Computed values

According to HSE06, a nearest-neighbor O_N–Li_Ga pair in wurtzite gallium nitride (total magnetic moment 2 μB for q = +1 and 1 μB for q = 0) has a charge-state transition level (0/+) referenced to the VBM of 0.17 eV and a charge-state transition level (0/+) under the CBM of 3.04 eV. At the HSE06 level, Li on Ga's site next to interstitial H in beta-Ga2O3 in C2/m (on the Ga site with 4 O neighbours at a mean 1.84 Å, net spin 1 μB at charge 0 and 0 μB at charge -1) shows a charge-state transition level (−/0) referenced to the VBM of 1.34 eV and a charge-state transition level (−/0) under the CBM of 2.87 eV. According to DD-r²SCAN, a nearest-neighbor Vac_N–Al_Si pair in β-silicon nitride in P6₃/m (nitrogen site having 3 silicon neighbours, mean distance 1.73 Å, excess of spin-up over spin-down worth 0 μB at charge +2 and 1 μB at charge +1) (remark: one charge is never the lowest (negative U)) has a charge-state transition level (+/2+) referenced to the VBM of 1.94 eV and a charge-state transition level (+/2+) under the CBM of 5.01 eV. At the HSE06 level, the point defect Pd_Sn in ordered inverse spinel zinc orthostannate in P4₁22 (remark: less sure for a partly filled d or f shell; the host's gap may be too narrow) shows a charge-state transition level (−/0) referenced to the VBM of 2.94 eV and a charge-state transition level (−/0) under the CBM of 0.37 eV. According to HSE06 on r²SCAN geometries, an added Rh atom in a-Zn₂SiO₄ (mean of per-cell minimum-energy sites) (remark: not checked against measurements; a learned potential made the glass) has a charge-state transition level (+/3+) referenced to the VBM of 1.99 eV, a charge-state transition level (0/+) referenced to the VBM of 3.37 eV and a charge-state transition level (−/0) referenced to the VBM of 3.54 eV. At the r²SCAN with HSE06 band edges + a polaron self-interaction correction level, Cu on Al's site in zinc-blende AlP in F-43m (remark: less sure for a partly filled d or f shell; this method missed its lab check) shows a charge-state transition level (2−/−) referenced to the VBM of 1.64 eV and a charge-state transition level (2−/−) under the CBM of 0.64 eV. At the DD-r²SCAN level, a nearest-neighbor C_O–C_O pair in α-aluminum oxide (minimum-energy configuration at every charge state) (remark: not checked against measurements) shows a charge-state transition level (+/2+) referenced to the VBM of 4.61 eV, a pressure derivative of the (+2/+1) level position above the valence-band maximum of -8 meV/GPa and a pressure coefficient of EC − ε(+2/+1) of 58 meV/GPa. According to HISS, the point defect Nᵢ in 3C-silicon carbide in F4̄3m (total magnetic moment 1 μB for q = 0 and 0 μB for q = -1) (remark: this method missed its lab check) has a charge-state transition level (−/0) referenced to the VBM of 2.65 eV and a charge-state transition level (−/0) under the CBM of 0.10 eV. According to DD-r²SCAN, the point defect As_Ga in zinc-blende gallium phosphide in F4̄3m (minimum-energy configuration at every charge state) (remark: the same atoms are lower as another defect; not checked against measurements) has a charge-state transition level (+/2+) referenced to the VBM of 0.74 eV, a pressure derivative of the (+2/+1) level position above the valence-band maximum of 13 meV/GPa and a pressure coefficient of EC − ε(+2/+1) of -31 meV/GPa. At the r²SCAN with HSE06 band edges level, the point defect Re_Al in YAl₃N₄ in Cm (ordered alloy, Wyckoff position 2a, coordinated by 4 N at an average distance of 1.96 Å) (remark: spin-orbit coupling matters here, and is left out; less sure for a partly filled d or f shell; the host's gap may be too narrow) shows a charge-state transition level (−/0) referenced to the VBM of 2.85 eV and a charge-state transition level (−/0) under the CBM of 0.86 eV. At the DD-r²SCAN level, the point defect Ni_La in A-lanthana (total magnetic moment 6 μB for q = +3 and 5 μB for q = +2) (remark: the same atoms are lower as another defect; the spin is unsure; the host itself traps this carrier about as well) shows a charge-state transition level (2+/3+) referenced to the VBM of 0.99 eV and a charge-state transition level (2+/3+) under the CBM of 5.04 eV. According to G₀W₀@r²SCAN + r²SCAN relaxation energies, the point defect Ruᵢ in magnesium aluminate spinel in Fd3̄m (remark: a lower state may be missing; less sure for a partly filled d or f shell; a charge may not be stable; the host's gap may be too narrow; not converged with the cell's size; not checked against measurements) has a charge-state transition level (+/2+) referenced to the VBM of 5.66 eV and a charge-state transition level (0/+) referenced to the VBM of 6.03 eV. At the r²SCAN+rVV10 on r²SCAN geometries level, an interstitial Y in fluorinated silica glass (SiOF) containing 7% F (mean of per-cell minimum-energy sites) (remark: not checked against measurements; the glass is a bond-switching model; charge or spin leaves the guest in some cells) shows a charge-state transition level (0/+) referenced to the VBM of 5.07 eV. At the DD-RSH-CAM level, the point defect Agᵢ in YAG garnet (remark: a lower state may be missing; the guest may have taken a host atom's site; less sure for a partly filled d or f shell; the host's gap may be too wide; this method missed its lab check) shows a charge-state transition level (−/+) referenced to the VBM of 6.88 eV and a charge-state transition level (−/+) under the CBM of 1.20 eV. According to DD-r²SCAN, the point defect Hg_Ti in tetragonal STO in I4/mcm (spin magnetic moments of 1 and 0 μB in charge states +1 and 0, respectively, metastable in charge state +1) (remark: one charge is never the lowest (negative U); depends on the cell's size; may include a distortion of the host itself) has a charge-state transition level (0/+) referenced to the VBM of 1.29 eV and a charge-state transition level (0/+) under the CBM of 2.46 eV. According to PBEsol on r²SCAN geometries, an extra Y atom in phosphosilicate glass with one P to eight Si (mean over cells' lowest sites) (remark: not checked against measurements; the glass is a bond-switching model) has a charge-state transition level (+/3+) referenced to the VBM of 1.24 eV and a charge-state transition level (0/+) referenced to the VBM of 4.16 eV.